MnPtCu2 in P4/mmm, at 5 GPa | PBEsol+SOC | density of states within about 0.2 eV of the Fermi energy 0.370 states/eV per atom | highest spin magnetic moment among all atomic sites 3.750 Bohr magnetons | magnitude of the largest atomic orbital magnetic moment 0.041 Bohr magnetons
intermetallic MnAg₂Sn in No. 225 | PET-OMat-S (machine-learned potential) | mean atomic volume 18.7 Å3/atom
lanthanum scandium aluminum oxide LaScAl₂O₆ in No. 164, uniaxial ε_[11-20] = +1.5%, ε⊥ = 0 | DFT-PBEsol | strong optical absorption onset E_onset at 10 μm⁻¹ 4.198 eV | spectral reflectance at 589 nm 13.35 % | optical constant n at 589 nm 2.151 | k at 589 nm 0.000 | optical constant n at 193 nm 2.327 | k at 193 nm 1.085
barium strontium rhodium hydride BaSrRhH₅ in No. 44, ε_[100] = -2.4%, uniaxial | DFT (r2SCAN) | calculated band gap Eg 0.69 eV
copper zinc gallium telluride Cu₂ZnGaTe₄ in No. 82, ε_[100] = +1%, uniaxial | hybrid DFT (HSE06) | density of states within about 0.2 eV of the Fermi energy 0.411 states/eV per atom | E_strain 0.370 meV/atom | uniaxial stress (+ tensile, − compressive) 0.485 GPa
intermetallic Fe₅Co₂Ni in No. 35, ε_[100] = +2%, uniaxial | DFT (LDA) | total magnetic moment per atom 1.96 μB per atom
gold gallium antimonide AuGa₄Sb in No. 166 | DFT-PBEsol | calculated band gap Eg 0.00 eV
Ba2Au2HfS5 in C2/m | r2SCAN+rVV10 (remark: doubtful: this method may have relaxed the cell to another structure than the given one) | mean atomic volume 23.3 Å3/atom
ZrAlFe2Ir2Ga2 in P-4m2 | DFT (r2SCAN) | density of states within about 0.2 eV of the Fermi energy 0.313 states/eV per atom
intermetallic ZrAgAl in No. 189 | hybrid DFT (HSE06) | incompressibility 119 GPa
cesium magnesium cadmium arsenide CsMg₂Cd₂As₃ in No. 47 | DFT (r2SCAN) | effective mass of electrons 0.13 m_0
CrRhPd6 in P4/mmm | DFT (r2SCAN) (remark: not the ground state; doubtful) | polycrystalline transverse sound velocity 2.472 km/s | ΘD (elastic) 336.6 K